Formula; Symmetry; System; Method; Remark; Result; experiment
CoAg; P2/m; on the lattice of CoCu; PBE; -; "density of electronic states g(E) within roughly 0.2 eV on either side of the Fermi level 0.896 states/eV per atom; spin polarization near EF -69.13 %; highest spin magnetic moment among all atomic sites 1.492 μB"; -
FeNbAs2Cl2; P-6m2; spins ferromagnetic; PBEsol; -; net magnetic moment μ 0.04 μB/atom; -
Cd3H4O5; P-3m1; -; rev-vdW-DF2; -; "mass per unit volume 5.393 g/cm3; mean nearest-neighbour (NN) spacing 1.431 Å; unit-cell edge length a 3.483 Å; lattice parameter c 12.35 Å; ⟨dNN⟩ (Cd site, 6-fold coordination) 2.344 Å"; -
TaCo3; Pm-3m; on the lattice of TaRu3; PBE; -; Debye temperature from elastic constants 305.8 K; -
NaCl-type LaS; -; at 2 GPa; PBEsol+SOC; -; "density of electronic states g(E) within roughly 0.2 eV on either side of the Fermi level 0.572 states/eV per atom; average Fermi velocity 6.921 10⁵ m/s"; -
LuVHg; I4mm; -; PBEsol; not the ground state; "density of electronic states g(E) within roughly 0.2 eV on either side of the Fermi level 0.990 states/eV per atom; average Fermi velocity 2.065 10⁵ m/s; spin polarization near EF 27.60 %; highest spin magnetic moment among all atomic sites 2.423 μB"; -
ilmenite-type MnNiO3; -; -1.6% biaxial strain in the (11-20) plane; PBEsol; -; net magnetic moment μ 0.20 μB/atom; unstrained MnNiO3 (R-3): saturation moment per atom = 0.152 μB (0 K)
LiLaV2O7; I-4m2; on the lattice of LiLaNb2O7; PBEsol; doubtful: the gap is so narrow that the bands may be inverted; hole effective mass (harmonic mean over directions) 1.786 m0; -